DFT results

Q: What does r2SCAN meta-GGA give for HgZrTeO6 (P312, #149)?
A: The crystallographic density D_x is 7.00 g/cm3, the energy relative to the most stable decomposition products is 67 meV atom⁻¹ and the cohesive energy E_c is 4.56 eV/atom.

Task: estimate the r²SCAN+rVV10 result for Cd3SnP2S2 (Pmc2_1, #26).
Answer: conduction-band density of states effective mass 0.12 m0, electron effective mass in the lightest direction 0.10 m0, electron effective mass in the heaviest direction 0.17 m0, splitting between the lowest and next conduction bands at the conduction band minimum 0.60 eV, hole DOS mass 0.99 m0 and effective hole mass m_h* along the direction of smallest mass 0.21 m0

Task: estimate the HSE06, of the electrons alone, at long wavelengths result for NaScTi2O6 (Pmn2_1, #31).
Answer: refractive index n 2.262 and birefringence δ 0.073

Task: estimate the r2SCAN meta-GGA result for Pb3TiO6 (Pm, #6).
Answer: ΔH_f -1.8 eV/atom

Task: estimate the r²SCAN with spin-orbit coupling result for Li2BaPb (Pmmn).
Answer: E_inv (r2SCAN, negative for inverted bands) 0.41 eV

Q: What does r2SCAN meta-GGA give for Dy3WO6(BO3) (P6_3, #173)?
A: The atomic volume is 12 Å3/atom.

Q: What does r²SCAN+rVV10 give for CsBrF2 (P4/mmm, #123)?
A: The crystallographic density D_x is 4.07 g/cm3, the energy relative to the most stable decomposition products is -1 meV atom⁻¹ and the cohesive energy E_c is 2.91 eV/atom.

Task: estimate the r²SCAN+rVV10 result for Te7O12F4 (C2/c, #15).
Answer: net magnetic moment μ 0.0 μB/atom

Q: What does r2SCAN meta-GGA give for BaScO2(OH) (Pmc21)?
A: The lowest principal piezoelectric d coefficient (E ∥ polar axis) is -10.0 pC/N, the maximum thickness-shear mode (TSM) coupling k² is 5.6 %, the largest transverse piezoelectric stress coefficient e31,f of a film clamped in plane is 1.36 C/m² and the max. harvester FoM e31,f²/ε is 7.4 GPa.

Q: What does r2SCAN meta-GGA give for Ag2SnTeI2 (R3m, #160)?
A: The ΔH_f is -0.3 eV/atom.

Q: What does r²SCAN+rVV10 give for CsScS2 (P6_3/mmc, #194)?
A: The atomic volume is 25 Å3/atom.

Task: estimate the r²SCAN+rVV10 result for BaTa2O2Cl8 (P4nc, #104) (ISPIN = 1).
Answer: crystallographic density D_x 3.93 g/cm3 and cohesive energy E_c 4.97 eV/atom

Task: estimate the r2SCAN meta-GGA result for Ti4C3N (I4/mmm, #139).
Answer: ΔH_f -1.3 eV/atom

Task: estimate the r2SCAN meta-GGA result for Li2TeCl6 (P-31m, #162).
Answer: net magnetic moment μ 0.0 μB/atom

Q: What does r2SCAN meta-GGA give for SrPdS (Cmcm, #63)?
A: The net magnetic moment μ is 0.0 μB/atom.

Task: estimate the r2SCAN meta-GGA result for TaP (I4_1md, #109).
Answer: atomic volume 16 Å3/atom

Q: What does r²SCAN+rVV10 give for ZrIBr (P-6m2) (temperature: 300)?
A: The 4ph scattering rate Γ_4ph normalised by the total rate for heat-carrying modes at 300 K (BTE with r2SCAN force constants) is 4 % and the thermal-conductivity-weighted median phonon mean free path at 300 K from r2SCAN BTE calculations is 65.2 nm.

Task: estimate the r2SCAN meta-GGA result for SrCd3Ga2 (P6/mmm, #191).
Answer: crystallographic density D_x 6.59 g/cm3, energy relative to the most stable decomposition products 145 meV atom⁻¹, cohesive energy E_c 1.98 eV/atom and density of states at the Fermi level 0.30 per eV per atom

Q: What does PBEsol, for the best-conducting or the mean polarisation give for LiNiSb (R-3m) (wavelength: 633, thickness: 10)?
A: The lowest plasmon energy for the most conductive or the average polarisation is 14.69 eV.

Q: What does HSE06 hybrid DFT give for Li2SiF6 (P-3m1, #164)?
A: The theoretical energy gap is 9.1 eV.

Q: What does r²SCAN+D3 give for (HF)3(NF3) (P21)?
A: The atomic volume is 12 Å3/atom.

Q: What does anisotropic Eliashberg theory in PBEsol give for Nb6PbSb (Pm-3, #200)?
A: The superconducting transition temperature from anisotropic Eliashberg theory is 11.5 K.

Task: estimate the r2SCAN meta-GGA result for LiBC (P6_3/mmc, #194).
Answer: minimum vertical gap E_g,dir of the model's initial r²SCAN bands 1.61 eV

Task: estimate the r²SCAN+rVV10 with independent particles and HSE06's gap, where absorption reaches 1 per μm result for Rb3PdC2F (P4/mmm, #123) (remark: by direct transitions alone, 0.25 eV above the indirect gap).
Answer: photon energy at which the absorption coefficient reaches 1 μm⁻¹ 2.19 eV

Q: What does r2SCAN meta-GGA give for PdZnAs (F-43m, #216)?
A: The crystallographic density D_x is 7.84 g/cm3, the energy relative to the most stable decomposition products is 140 meV atom⁻¹, the cohesive energy E_c is 3.11 eV/atom and the density of states at the Fermi level is 0.35 per eV per atom.

Task: estimate the r²SCAN+rVV10 result for BiSbTeS2 (R-3m, #166).
Answer: ε(0) 74

Task: estimate the r²SCAN+rVV10 result for MgBeGeSe4 (I-4).
Answer: crystallographic density D_x 4.29 g/cm3, energy relative to the most stable decomposition products 47 meV atom⁻¹ and cohesive energy E_c 3.72 eV/atom

Q: What does r2SCAN meta-GGA give for Ca3Ag2ZnPb3 (P-6m2, #187)?
A: The net magnetic moment μ is 0.0 μB/atom.

Task: estimate the r2SCAN meta-GGA result for Ni3CdH (Pm-3m, #221).
Answer: net magnetic moment μ 0.1 μB/atom

Task: estimate the r2SCAN meta-GGA result for AcRu2Si2 (I4/mmm, #139).
Answer: theoretical energy gap 0.0 eV

Q: What does r2SCAN meta-GGA give for Mn8Al3B6 (Cmmm, #65) (ISPIN = 1)?
A: The ΔH_f is -0.2 eV/atom.

Task: estimate the r2SCAN meta-GGA result for W3Pt (P2_1/m, #11).
Answer: ΔH_f -0.1 eV/atom